Calculated properties

rev-vdW-DF2 predicts that the band of the As-H stretch of AsH2 bonded to Si (the lower in wavenumber of 2 such; one mode per cell) at the reacting site after the step AsH3(g) → AsH2* + H* (at the two atoms of one dimer (bare Si and bare Ge)) on bare Si(001)-2×1 (supercell cross-section 2.4 nm²) (remark: the product may have lower forms) has a wave number (harmonic) of 2009 cm^-1.
HSE06 at r2SCAN's lattice predicts that the B-C pair (B_{Si}–C_{Si}) in alpha-quartz SiO2 (space group P3221, no. 154) (charge 0, C1 symmetry, local vibrational mode: the 2nd highest of 6) (remark: its lab check passed, but had no case like this) has a wave number within the harmonic approximation of 1392 cm^-1.